Calculated properties

At the HSE06@PBE level, a sheet of 1T-SnSe2 (P-3m1) (1 layer) shows a CBM depth below vacuum of 5.02 eV. As measured, SnSe2 (P-3m1) has an electron affinity of 5.18 eV (n-type).
According to HSE06@PBE, the (110) surface of anatase hafnium oxide (7.1 Å thin film) has a CBM depth below vacuum of 2.18 eV. Measurements on HfO2 (phase not stated) find an electron affinity of 2.5 eV.
According to HSE06@PBE, the (11-20) surface of Mg2SSe (P3m1) (6.2 Å film) has a CBM depth below vacuum of 2.89 eV.
According to rev-vdW-DF2, an atomically thin sheet of rhombohedral molybdenum disulfide (2-layer) (remark: doubtful) has a CBM depth below vacuum of 4.46 eV. In the lab, MoS2 (P63/mmc) shows an electron affinity of 4 eV.
According to PBE0@PBE, the (100) surface of MgZnO2 (Pmn2_1) (9.9 Å thin film) has a CBM depth below vacuum of 3.09 eV.
At the PBE+D3(BJ) level, an atomically thin sheet of In2GaSe3 (Cm) (layer count 1) (remark: doubtful) shows a CBM depth below vacuum of 4.27 eV.
According to r²SCAN, an atomically thin sheet of HfZr2TiS8 has a CBM depth below vacuum of 5.49 eV.
At the r2SCAN+D3(BJ) level, a sheet of Hf2S2SeTe (Pm) (2 layers) shows a CBM depth below vacuum of 4.88 eV.
According to GGA-PBE, the (001) surface of ScAlO3 (C2/m) (11.5 Å film) has a CBM depth below vacuum of 3.08 eV.
At the rev-vdW-DF2 level, an atomically thin sheet of SnGeS3 (P2_1/c) (2-layer) shows a CBM depth below vacuum of 4.27 eV.
According to HSE06@PBE, the (010) surface of Sn2Ge4Se3Te3 (Cm) (12.5 Å thin film) has a CBM depth below vacuum of 3.88 eV.
At the GGA-PBEsol level, a neutral Sn-on-S antisite defect (Sn(S)) (next to 2 Hf and 1 Sn) in a sheet of Hf2SnS6 (27 atoms per supercell) (remark: doubtful: the k-points may have missed a band edge, or a crossing of bands) shows a CBM depth below vacuum of 5.33 eV.